At the r2SCAN+rVV10 shifted to the HSE06 gap level, CdKGeP2 [P-1] shows a refractive index extrapolated to infinite wavelength of 2.89, an ion-clamped dielectric constant of 8.38, a RI at 589 nm of 3.38, a Δn (long-wavelength limit) of 0.294, a birefringence (λ = 589 nm) of 0.502 and a photon energy at which the direct absorption coefficient reaches 1 μm⁻¹ of 2.00 eV.

At the r2SCAN shifted to the HSE06 gap level, Cs2RbAgF6 [Fm-3m] shows a refractive index extrapolated to infinite wavelength of 1.62, an ion-clamped dielectric constant of 2.62, a RI at 589 nm of 1.67, a V-number of 12, a photon energy at which the direct absorption coefficient reaches 1 μm⁻¹ of 3.11 eV and a calculated energy difference ΔE (absorption onset minus band gap) of 0.00 eV.

According to r2SCAN shifted to the HSE06 gap, PuDyNa2O6 [R3] has a refractive index extrapolated to infinite wavelength of 2.13, an ion-clamped dielectric constant of 4.55, a RI at 589 nm of 2.26, a Δn (long-wavelength limit) of 0.000, a birefringence (λ = 589 nm) of 0.002 and a V-number of 11.

According to r2SCAN+rVV10 shifted to the HSE06 gap, ZrH2Cl6 [C2/c] has a refractive index extrapolated to infinite wavelength of 1.79, an ion-clamped dielectric constant of 3.21, a RI at 589 nm of 1.83, a Δn (long-wavelength limit) of 0.068, a birefringence (λ = 589 nm) of 0.075 and a V-number of 28.

According to r2SCAN+U+rVV10 shifted to the HSE06 gap, Mn2K3Cl7 [I4/mmm] has a refractive index extrapolated to infinite wavelength of 1.69, an ion-clamped dielectric constant of 2.84, a RI at 589 nm of 1.71, a Δn (long-wavelength limit) of 0.005, a birefringence (λ = 589 nm) of 0.006 and a V-number of 40.

According to r2SCAN+U shifted to the HSE06 gap, Sr2Cr2F10·H2O [Cmce] has a refractive index extrapolated to infinite wavelength of 1.51, an ion-clamped dielectric constant of 2.29, a RI at 589 nm of 1.52, a Δn (long-wavelength limit) of 0.017, a birefringence (λ = 589 nm) of 0.018 and a V-number of 77.

According to r2SCAN+rVV10 shifted to the HSE06 gap, Y2CeCs3Te6 [C2/m] has a refractive index extrapolated to infinite wavelength of 2.25, an ion-clamped dielectric constant of 5.05, a RI at 589 nm of 2.36, a Δn (long-wavelength limit) of 0.079, a birefringence (λ = 589 nm) of 0.107 and a photon energy at which the direct absorption coefficient reaches 1 μm⁻¹ of 3.59 eV.

According to r2SCAN shifted to the HSE06 gap, GaCoIO6 [P-31c] has a refractive index extrapolated to infinite wavelength of 1.99, an ion-clamped dielectric constant of 3.94, a RI at 589 nm of 2.03, a Δn (long-wavelength limit) of 0.048, a birefringence (λ = 589 nm) of 0.046 and a V-number of 29.

At the r2SCAN shifted to the HSE06 gap level, Np2Pa2S7 [Cm] shows a refractive index extrapolated to infinite wavelength of 4.10, an ion-clamped dielectric constant of 16.8, a RI at 589 nm of 2.74, a Δn (long-wavelength limit) of 1.216, a birefringence (λ = 589 nm) of 0.612 and a photon energy at which the direct absorption coefficient reaches 1 μm⁻¹ of 0.63 eV.

At the r2SCAN+rVV10 shifted to the HSE06 gap level, C26H24N2O10S2Zn [P-1] shows a refractive index extrapolated to infinite wavelength of 1.82, an ion-clamped dielectric constant of 3.31, a RI at 589 nm of 1.88, a Δn (long-wavelength limit) of 0.447, a birefringence (λ = 589 nm) of 0.529 and a V-number of 17.

According to r2SCAN+rVV10 shifted to the HSE06 gap, C12H18N6O [C2/c] has a refractive index extrapolated to infinite wavelength of 1.76, an ion-clamped dielectric constant of 3.10, a RI at 589 nm of 1.82, a Δn (long-wavelength limit) of 0.432, a birefringence (λ = 589 nm) of 0.525 and a V-number of 17.

At the r2SCAN+rVV10 shifted to the HSE06 gap level, UScSe4 [P2/m] shows a refractive index extrapolated to infinite wavelength of 2.78, an ion-clamped dielectric constant of 7.71, a RI at 589 nm of 3.38, a Δn (long-wavelength limit) of 0.476, a birefringence (λ = 589 nm) of 1.038 and a photon energy at which the direct absorption coefficient reaches 1 μm⁻¹ of 2.07 eV.

At the r2SCAN shifted to the HSE06 gap level, MgTmTbS4 [Imma] shows a refractive index extrapolated to infinite wavelength of 2.25, an ion-clamped dielectric constant of 5.06, a RI at 589 nm of 2.36, a Δn (long-wavelength limit) of 0.002, a birefringence (λ = 589 nm) of 0.004 and a photon energy at which the direct absorption coefficient reaches 1 μm⁻¹ of 3.48 eV.

According to r2SCAN shifted to the HSE06 gap, TiRbCsF6 [P312] has a refractive index extrapolated to infinite wavelength of 1.43, an ion-clamped dielectric constant of 2.04, a RI at 589 nm of 1.44, a Δn (long-wavelength limit) of 0.011, a birefringence (λ = 589 nm) of 0.011 and a V-number of 59.

At the r2SCAN shifted to the HSE06 gap + spin-orbit coupling level, NaSbTe2 [R-3m] shows a refractive index extrapolated to infinite wavelength of 3.99, an ion-clamped dielectric constant of 15.9, a RI at 589 nm of 5.56, a Δn (long-wavelength limit) of 0.640, a birefringence (λ = 589 nm) of 1.538 and a photon energy at which the direct absorption coefficient reaches 1 μm⁻¹ of 1.24 eV.

At the r2SCAN+U shifted to the HSE06 gap level, Ni3Sr4O9 [P321] shows a refractive index extrapolated to infinite wavelength of 2.23, an ion-clamped dielectric constant of 4.98, a RI at 589 nm of 2.38, a Δn (long-wavelength limit) of 0.151, a birefringence (λ = 589 nm) of 0.199 and a V-number of 8.9.

According to r2SCAN+U shifted to the HSE06 gap, CrFeAg2O4 [P-3m1] has a refractive index extrapolated to infinite wavelength of 2.45, an ion-clamped dielectric constant of 6.02, a RI at 589 nm of 2.62, a Δn (long-wavelength limit) of 0.094, a birefringence (λ = 589 nm) of 0.113 and a photon energy at which the direct absorption coefficient reaches 1 μm⁻¹ of 2.85 eV.

At the r2SCAN+rVV10 shifted to the HSE06 gap level, CsNaHg2Br6 [R-3] shows a refractive index extrapolated to infinite wavelength of 1.84, an ion-clamped dielectric constant of 3.40, a RI at 589 nm of 1.91, a Δn (long-wavelength limit) of 0.021, a birefringence (λ = 589 nm) of 0.030 and a V-number of 17.

According to r2SCAN+rVV10 shifted to the HSE06 gap, In2Sr3As4 [Pnnm] has a refractive index extrapolated to infinite wavelength of 3.14, an ion-clamped dielectric constant of 9.83, a RI at 589 nm of 3.58, a Δn (long-wavelength limit) of 0.123, a birefringence (λ = 589 nm) of 0.474 and a photon energy at which the direct absorption coefficient reaches 1 μm⁻¹ of 0.90 eV.

According to r2SCAN+U shifted to the HSE06 gap, Li5MnBr8 [Cmmm] has a refractive index extrapolated to infinite wavelength of 2.02, an ion-clamped dielectric constant of 4.08, a RI at 589 nm of 1.68, a Δn (long-wavelength limit) of 0.247, a birefringence (λ = 589 nm) of 0.463 and a photon energy at which the direct absorption coefficient reaches 1 μm⁻¹ of 1.65 eV.

According to r2SCAN+rVV10 shifted to the HSE06 gap, TaRbBr6 [F-43m] has a refractive index extrapolated to infinite wavelength of 2.03, an ion-clamped dielectric constant of 4.14, a RI at 589 nm of 2.20, a V-number of 6.7, a photon energy at which the direct absorption coefficient reaches 1 μm⁻¹ of 2.90 eV and a calculated energy difference ΔE (absorption onset minus band gap) of 0.13 eV.

At the r2SCAN shifted to the HSE06 gap level, SrBiCuS3 [P21/m] shows a refractive index extrapolated to infinite wavelength of 2.71, an ion-clamped dielectric constant of 7.36, a RI at 589 nm of 2.97, a Δn (long-wavelength limit) of 0.133, a birefringence (λ = 589 nm) of 0.217 and a photon energy at which the direct absorption coefficient reaches 1 μm⁻¹ of 2.33 eV.

According to r2SCAN shifted to the HSE06 gap, Cs2LaAcO4 [P2/m] has a refractive index extrapolated to infinite wavelength of 1.90, an ion-clamped dielectric constant of 3.61, a RI at 589 nm of 1.94, a Δn (long-wavelength limit) of 0.053, a birefringence (λ = 589 nm) of 0.058 and a V-number of 34.

According to r2SCAN shifted to the HSE06 gap, CaSe2 [I4/mcm] has a refractive index extrapolated to infinite wavelength of 2.62, an ion-clamped dielectric constant of 6.85, a RI at 589 nm of 2.87, a Δn (long-wavelength limit) of 0.539, a birefringence (λ = 589 nm) of 0.725 and a photon energy at which the direct absorption coefficient reaches 1 μm⁻¹ of 2.58 eV.